Computed values

1. wurtzite AlN (P63mc), Hf on Al's site next to Ti on Al's site, charge 0, spin 1, about C1 symmetry, nucleus: Al with 4 N at 1.82 to 1.90 Å, 3.23 Å from the atom with the most spin: HSE (remark: the isotropic part lacks core polarization) ²⁷Al principal hyperfine constant A_ii (smallest in magnitude) 19.5 MHz, intermediate-magnitude principal component of A(²⁷Al) 20.0 MHz, principal ²⁷Al hyperfine coupling of largest magnitude 23.6 MHz
2. bare TiN(100), surface Ti atom (bonded to 5 N, and to Co of the adsorbate; level with the adsorbate-free surface's top heavy atom) beside the adsorbed product of the step CCTBA → CO* + C11H10Co2O5* (CCTBA dissociates at its Co-C bond), coverage 0.86 per nm²: r2SCAN+rVV10 (remark: the product may have lower forms) smallest bond length d(Ti–N) 2.11 angstrom, maximum bond distance r_max(Ti–N) 2.13 angstrom, d(Ti–Co_ads) 3.01 angstrom
3. indium gallium zinc oxide (InGaZnO4) (P2/m, No. 10), defect pair of N on the O site and N on the O site, Ga and Zn ordered in rows, charge +1, spin 1/2, on the O site with 2 Ga and 2 Zn at a mean 1.99 Å and the O site with 2 Ga and 2 Zn at a mean 1.99 Å, about C2h symmetry: r2SCAN on HSE06 geometries integrated spin density summed over all Ga sites 0.01 electrons, integrated spin density summed over all In sites 0.00 electrons, integrated spin density summed over all N sites 0.81 electrons, integrated spin density summed over all O sites 0.09 electrons, integrated spin density summed over all Zn sites 0.10 electrons
4. CH3OH adsorbed on Ru(10-15) precovered with 1.2 chd per nm², 1.69 nm² cell, chd: 1,3-cyclohexadiene: RPBE//rev-vdW-DF2 (remark: the same calculation in rev-vdW-DF2 missed its lab check on clean surfaces) energy of adsorption (negative = exothermic) -0.14 eV